At the transition-state theory on r2SCAN+rVV10 level, the reaction O-H* + Hf(OiPr)4 → O-Hf(OiPr)3* + iPrOH (Hf(OiPr)4 = tetraisopropoxohafnium) on OH-terminated amorphous HfO2 (6.7 OH nm⁻²) (A = 2.39 nm², P = 10 Pa) (remark: not checked against measurements; one patch of a glass that a learned potential made) shows an E_A (Arrhenius) for volatile product desorption at 250 °C of 0.76 eV, a log10 of the pre-exponential factor for product desorption in s⁻¹ at 250 °C of 17.4 and a base-10 logarithm of the product desorption rate constant in s⁻¹ at 250 °C of 10.1.

According to rev-vdW-DF2//r2SCAN+rVV10, the reaction Cu(hfac)2 → C10HCuF12O4* + H* (by C-H scission; Cu(hfac)2 = bis(hexafluoroacetylacetonato)copper) at a full inhibitor layer of (dimethylamino)trimethylsilane (bound by SiMe3(NMe2) → SiC5H14N* + ½ H2; 1.9 per nm²) on bare Ru(0001) (1.57 nm² cell) (remark: not checked against measurements; an unconfirmed saddle; the adsorbed precursor is ionized, so this holds only at about one per cell; the inhibitors move aside, over an unknown barrier) has a ΔE‡ (from the adsorbed state) of 1.06 eV.

According to r2SCAN+rVV10, the reaction [C4H7O2]* + MoO2Cl2 → Cl* + [C4H7O2]MoO2Cl* at a full inhibitor layer of butanoic acid (bound by nPrCOOH → C4H7O2* + ½ H2; 5.6 per nm²) on clean TiN(100) (supercell area of 1.78 nm²) (remark: not checked against measurements; from a constrained structure, not a true saddle; the adsorbed precursor is ionized, so this holds only at about one per cell; the constraint may raise the top) has a ΔE‡ (from the adsorbed state) of 1.76 eV.

At the transition-state theory on ωB97M-V//r2SCAN+rVV10 level, the reaction [C2H3O2]* + RuCpEt(CO)2 → [C2H3O2]Ru(C5H5)Et(CO)* + CO (RuCpEt(CO)2 = dicarbonyl(cyclopentadienyl)(ethyl)ruthenium) at a full inhibitor layer of acetic acid (bound by AcOH + OH* → C2H3O2* + H2O; 3.4 per nm²), less one molecule per cell, on amorphous SiO2 with 4.1 OH per nm² (1.45 nm² cell, gas at 10 Pa) (remark: not checked against measurements; an unconfirmed saddle; one patch of a glass that a learned potential made; the slab has a lower form; with estimated vibrations) shows a log10(r_net / s⁻¹) per site at 150 °C, competing reactions neglected of -23.6, a log10(r_net / s⁻¹) per site at 250 °C, competing reactions neglected of -19.3 and a log10(r_net / s⁻¹) per site at 350 °C, competing reactions neglected of -16.4.